First-principles data

crystal; symmetry; system; functional; remark; calculated E_g [eV]; observed
TiWTa₂C₄; #119; -; HSE06 hybrid DFT; -; 0.00; -
Y2NiF8; C2/m; (110) surface, 16.5 Å film; SOGGA; -; 1.26; -
Ga₅Ba; #191; (11-20) surface plane, 9.1 Å thick film; HSE06 hybrid DFT; -; 0.00; -
AlNaSe₂; #15; (010) surface plane, 4.4 Å thick film; HSEsol; -; 3.93; -
NiLa₃Si₃; #44; (010) surface plane, 6.5 Å thick film; EV93; -; 0.00; -
ordered Mg₀.₄Hg₀.₂Zn₀.₄Te; #44; (100) surface plane, 4.4 Å thick film; DFT (PBEsol); -; 2.21; -
cuprite Cu₂O; -; (311) surface plane, 7.6 Å thick film; HSE06 hybrid DFT; -; 0.73; bulk Cu2O (Pn-3m): band gap 2.0 eV (bulk)
MnFeGa; I4mm; (110) surface, 5.5 Å film; HSE06 hybrid DFT; -; 0.00; -
TaTi₂Si₅Ge; #1; -; r2SCAN meta-GGA; -; 0.00; -
ordered Mg₀.₅Cd₀.₅S₀.₅Se₀.₅; #6; (010) surface plane, 14.6 Å thick film; mBEEF; -; 2.68; -
La₂LiO₃H; #71; (010) surface plane, 7.5 Å thick film; HSE06 hybrid DFT; -; 3.93; -
ordered In₀.₇₅Ga₀.₂₅As₀.₇₅P₀.₂₅; #123; -; DFT (PBEsol); -; 0.00; -
AuKSe; #63; (010) surface plane, 8.1 Å thick film; optPBE-vdW; -; 1.84; -
AlLa₆Te₂; #189; -; r2SCAN+D3(BJ)-ATM; -; 0.00; -
PdMnP; #129; -; HSE06 hybrid DFT; -; 0.00; -
Pt₂Fe₂V; #12; -; DFT (PBEsol); doubtful; 0.00; -
SrPdNiAl5; Imm2; (010) surface, 10.8 Å film; HSE06 hybrid DFT; -; 0.00; -
Y₃C; -; (11-20)-cut slab, thickness of about 7 Å, with substitution of the outermost Y by Sc; HISS+SOC; -; 0.00; -
AlLiSiGeO₆; #3; -; GW (G0W0@PBEsol); -; 7.38; -
Pt₂Ti₂Mg; #127; (100) surface plane, 7.5 Å thick film; HSE12s; -; 0.00; -
Al₃Rh₂Nb; -; (110)-cut slab, around 8 Å in thickness, indices relative to the ordered structure's axes, outermost Al exchanged for Cu; HSE06 hybrid DFT; -; 0.00; -
Zr₂HfC₃; #164; (10-10) surface plane, 8.5 Å thick film; HSE06 hybrid DFT; -; 0.00; -
Al₂ZnPtCa; #107; (100) surface plane, 12.4 Å thick film; HSE06 hybrid DFT; -; 0.00; -
RaTe; Fm-3m; -; DFT (PBEsol); -; 1.71; -